Computed values

## Ta11Nb4B20 (Immm)
DFT-r2SCAN results
number of 5d electrons per tantalum atom in filled states: 4.0
Ta 5d-band center vs. EF (occupied states): -3.86 eV
number of 4d electrons per niobium atom in filled states: 4.1
Nb 4d-band center vs. EF (occupied states): -4.42 eV
number of 2p electrons per boron atom in filled states: 2.5
B 2p-band center vs. EF (occupied states): -5.63 eV

## ScNi4Ga (Cmmm)
DFT-r2SCAN results
number of 3d electrons per scandium atom in filled states: 1.8
Sc 3d-band center vs. EF (occupied states): -2.37 eV
number of 3d electrons per nickel atom in filled states: 8.9
Ni 3d-band center vs. EF (occupied states): -1.97 eV
number of 4s electrons per gallium atom in filled states: 1.3
Ga 4s-band center vs. EF (occupied states): -7.62 eV

## PbNiUO6 (P312)
r2SCAN+U results
number of 6s electrons per lead atom in filled states: 1.0
occupied Pb 6s band centre relative to the VBM: -7.18 eV
number of 6p electrons per lead atom in filled states: 0.8
occupied Pb 6p band centre relative to the VBM: -3.90 eV
number of 3d electrons per nickel atom in filled states: 8.2
occupied Ni 3d band centre relative to the VBM: -2.66 eV

## Ca4Au10In3 (Cmce)
DFT-r2SCAN results
number of 5d electrons per gold atom in filled states: 9.8
Au 5d-band center vs. EF (occupied states): -4.61 eV
number of 5s electrons per indium atom in filled states: 1.5
In 5s-band center vs. EF (occupied states): -5.74 eV
number of 5p electrons per indium atom in filled states: 2.6
In 5p-band center vs. EF (occupied states): -3.27 eV

## FrRb3I4 (Cmmm)
r2SCAN+rVV10 results
number of 4p electrons per rubidium atom in filled states: 6.0
occupied Rb 4p band centre relative to the VBM: -9.46 eV
number of 5p electrons per iodine atom in filled states: 5.7
occupied I 5p band centre relative to the VBM: -0.43 eV

## BaSn2O3 (C2/c)
DFT-r2SCAN results
number of 5p electrons per barium atom in filled states: 5.9
occupied Ba 5p band centre relative to the VBM: -12.35 eV
number of 5s electrons per tin atom in filled states: 1.4
occupied Sn 5s band centre relative to the VBM: -5.21 eV
number of 5p electrons per tin atom in filled states: 1.4
occupied Sn 5p band centre relative to the VBM: -3.28 eV

## Ba2BiGeS5 (Cmc2_1)
r2SCAN+rVV10 results
number of 5p electrons per barium atom in filled states: 6.0
Ba 5p-band center vs. EF (occupied states): -13.55 eV
number of 6s electrons per bismuth atom in filled states: 2.0
Bi 6s-band center vs. EF (occupied states): -11.37 eV
number of 6p electrons per bismuth atom in filled states: 2.2
number of 4s electrons per germanium atom in filled states: 1.5

## C4H8N2O6U (C2/c)
r2SCAN+rVV10 results
number of 2p electrons per nitrogen atom in filled states: 3.3
occupied N 2p band centre relative to the VBM: -6.46 eV
number of 1s electrons per hydrogen atom in filled states: 0.6
occupied H 1s band centre relative to the VBM: -5.54 eV
number of 6d electrons per uranium atom in filled states: 1.7
occupied U 6d band centre relative to the VBM: -4.11 eV

## Zr2IrPt3Si4 (P-4m2)
DFT-r2SCAN results
number of 4d electrons per zirconium atom in filled states: 3.0
Zr 4d-band center vs. EF (occupied states): -2.73 eV
number of 5d electrons per iridium atom in filled states: 8.0
Ir 5d-band center vs. EF (occupied states): -4.07 eV
number of 5d electrons per platinum atom in filled states: 8.9
Pt 5d-band center vs. EF (occupied states): -5.08 eV

## Ba3Mn2MoO9 (P-3m1)
r2SCAN+U results
number of 5p electrons per barium atom in filled states: 5.9
Ba 5p-band center vs. EF (occupied states): -11.34 eV
number of 3d electrons per manganese atom in filled states: 5.0
Mn 3d-band center vs. EF (occupied states): -3.77 eV
number of 4d electrons per molybdenum atom in filled states: 3.4
Mo 4d-band center vs. EF (occupied states): -5.41 eV

## VW2Mo2 (C2/m)
DFT-r2SCAN results
number of 3d electrons per vanadium atom in filled states: 3.8
V 3d-band center vs. EF (occupied states): -1.74 eV
number of 5d electrons per tungsten atom in filled states: 4.9
W 5d-band center vs. EF (occupied states): -2.91 eV
number of 4d electrons per molybdenum atom in filled states: 5.2
Mo 4d-band center vs. EF (occupied states): -2.75 eV

## Ba2Rh2Sb (C2/c)
r2SCAN+rVV10 results
number of 5p electrons per barium atom in filled states: 6.0
Ba 5p-band center vs. EF (occupied states): -13.66 eV
number of 4d electrons per rhodium atom in filled states: 8.7
Rh 4d-band center vs. EF (occupied states): -1.90 eV
number of 5s electrons per antimony atom in filled states: 1.7
Sb 5s-band center vs. EF (occupied states): -9.81 eV

## Na2Y2ZrSe6 (C2/m)
r2SCAN+rVV10 results
number of 4d electrons per yttrium atom in filled states: 1.8
number of 4d electrons per zirconium atom in filled states: 2.6
number of 4p electrons per selenium atom in filled states: 4.8
occupied Se 4p band centre relative to the VBM: -1.87 eV

## TlLaTeS (R-3m)
r2SCAN+rVV10 results
number of 5s electrons per tellurium atom in filled states: 1.7
occupied Te 5s band centre relative to the VBM: -10.29 eV
number of 5p electrons per tellurium atom in filled states: 4.5
occupied Te 5p band centre relative to the VBM: -1.65 eV
number of 3p electrons per sulfur atom in filled states: 4.7
occupied S 3p band centre relative to the VBM: -2.51 eV

## CaYNi2Al4 (Amm2)
DFT-r2SCAN results
number of 4d electrons per yttrium atom in filled states: 2.1
Y 4d-band center vs. EF (occupied states): -2.13 eV
number of 3d electrons per nickel atom in filled states: 8.9
Ni 3d-band center vs. EF (occupied states): -2.11 eV
number of 3p electrons per aluminum atom in filled states: 2.5
Al 3p-band center vs. EF (occupied states): -2.79 eV

## LaTaB4 (P6/mmm)
DFT-r2SCAN results
number of 5d electrons per lanthanum atom in filled states: 2.2
La 5d-band center vs. EF (occupied states): -3.04 eV
number of 4f electrons per lanthanum atom in filled states: 0.3
La 4f-band center vs. EF (occupied states): -1.89 eV
number of 5d electrons per tantalum atom in filled states: 3.8
Ta 5d-band center vs. EF (occupied states): -4.49 eV

## Cs2Cu2TiSe4 (P42/mcm)
r2SCAN+rVV10 results
number of 4p electrons per selenium atom in filled states: 4.9
occupied Se 4p band centre relative to the VBM: -2.67 eV

## Yb2FeAl3 (R-3m)
DFT-r2SCAN results
number of 3p electrons per aluminum atom in filled states: 2.2
Al 3p-band center vs. EF (occupied states): -2.83 eV

## NiAu2Sb6 (P-31m)
r2SCAN+rVV10 results
number of 3d electrons per nickel atom in filled states: 8.9
Ni 3d-band center vs. EF (occupied states): -2.25 eV
number of 5d electrons per gold atom in filled states: 9.5
Au 5d-band center vs. EF (occupied states): -5.51 eV
number of 5s electrons per antimony atom in filled states: 1.8
Sb 5s-band center vs. EF (occupied states): -9.43 eV

## SrPdGaSi2 (I-4m2)
DFT-r2SCAN results
number of 4d electrons per palladium atom in filled states: 9.4
Pd 4d-band center vs. EF (occupied states): -3.64 eV
number of 4s electrons per gallium atom in filled states: 1.1
Ga 4s-band center vs. EF (occupied states): -7.46 eV
number of 4p electrons per gallium atom in filled states: 2.3
Ga 4p-band center vs. EF (occupied states): -4.38 eV

## Pd5Au4Zn (P4/mmm)
DFT-r2SCAN results
number of 4d electrons per palladium atom in filled states: 9.5
Pd 4d-band center vs. EF (occupied states): -2.25 eV
number of 5d electrons per gold atom in filled states: 9.7
Au 5d-band center vs. EF (occupied states): -3.93 eV
number of 3d electrons per zinc atom in filled states: 10
Zn 3d-band center vs. EF (occupied states): -7.18 eV

## Pd4Cu5As (C2/m)
DFT-r2SCAN results
number of 4d electrons per palladium atom in filled states: 9.4
Pd 4d-band center vs. EF (occupied states): -3.23 eV
number of 3d electrons per copper atom in filled states: 9.8
Cu 3d-band center vs. EF (occupied states): -2.56 eV
number of 4s electrons per arsenic atom in filled states: 1.7
As 4s-band center vs. EF (occupied states): -12.01 eV

## C6H4N2O2S (P21/c)
r2SCAN+rVV10 results
number of 2p electrons per carbon atom in filled states: 2.4
occupied C 2p band centre relative to the VBM: -5.56 eV
number of 1s electrons per hydrogen atom in filled states: 0.6
occupied H 1s band centre relative to the VBM: -7.17 eV
number of 2p electrons per oxygen atom in filled states: 4.0
occupied O 2p band centre relative to the VBM: -6.15 eV

## Cu9O2(SeO3)4Cl6 (P1)
r2SCAN+U results
number of 3d electrons per copper atom in filled states: 9.2
occupied Cu 3d band centre relative to the VBM: -3.41 eV
number of 4p electrons per selenium atom in filled states: 2.1
occupied Se 4p band centre relative to the VBM: -5.26 eV
number of 3p electrons per chlorine atom in filled states: 5.6
occupied Cl 3p band centre relative to the VBM: -1.65 eV

## RbLiHgS2 (I-4m2)
r2SCAN+rVV10 results
number of 4p electrons per rubidium atom in filled states: 6.0
occupied Rb 4p band centre relative to the VBM: -10.53 eV
number of 5d electrons per mercury atom in filled states: 9.9
occupied Hg 5d band centre relative to the VBM: -6.47 eV
number of 3p electrons per sulfur atom in filled states: 5.2
occupied S 3p band centre relative to the VBM: -1.76 eV

## AgGe2Te4 (P-42m)
r2SCAN+rVV10 results
number of 4d electrons per silver atom in filled states: 9.8
Ag 4d-band center vs. EF (occupied states): -4.65 eV
number of 4s electrons per germanium atom in filled states: 1.6
Ge 4s-band center vs. EF (occupied states): -9.29 eV
number of 4p electrons per germanium atom in filled states: 2.4
number of 5s electrons per tellurium atom in filled states: 1.8

## Bi2CoFeO6 (P4mm)
r2SCAN+U results
number of 6s electrons per bismuth atom in filled states: 1.8
occupied Bi 6s band centre relative to the VBM: -8.66 eV
number of 6p electrons per bismuth atom in filled states: 1.3
occupied Bi 6p band centre relative to the VBM: -3.73 eV
number of 3d electrons per cobalt atom in filled states: 6.9
occupied Co 3d band centre relative to the VBM: -4.33 eV

## TlSn2Cl5 (I4/mcm)
r2SCAN+rVV10 results
number of 6s electrons per thallium atom in filled states: 2.0
occupied Tl 6s band centre relative to the VBM: -3.12 eV
number of 6p electrons per thallium atom in filled states: 0.7
number of 5s electrons per tin atom in filled states: 1.9
occupied Sn 5s band centre relative to the VBM: -4.30 eV
number of 5p electrons per tin atom in filled states: 1.4

## C12H14CaN2O8 (C2/m)
r2SCAN+rVV10 results
number of 1s electrons per hydrogen atom in filled states: 0.6
occupied H 1s band centre relative to the VBM: -6.16 eV

## Ba2UN3 (Cmme)
DFT-r2SCAN results
number of 5p electrons per barium atom in filled states: 5.9
occupied Ba 5p band centre relative to the VBM: -13.50 eV
number of 6d electrons per uranium atom in filled states: 2.2
occupied U 6d band centre relative to the VBM: -3.36 eV
number of 5f electrons per uranium atom in filled states: 2.8
occupied U 5f band centre relative to the VBM: -2.01 eV

## LiTl2PuBr6 (P2_1/c)
r2SCAN+U results
number of 4p electrons per bromine atom in filled states: 5.4
occupied Br 4p band centre relative to the VBM: -1.96 eV

## RbCmTe4 (P4/nbm)
r2SCAN+rVV10 results
number of 4p electrons per rubidium atom in filled states: 6.0
occupied Rb 4p band centre relative to the VBM: -11.72 eV
occupation number n_6d per Cm atom: 2.1
occupation number n_5f per Cm atom: 7.1
mean energy of filled Cm 5f states referenced to the top of the valence band: -3.79 eV
number of 5s electrons per tellurium atom in filled states: 1.8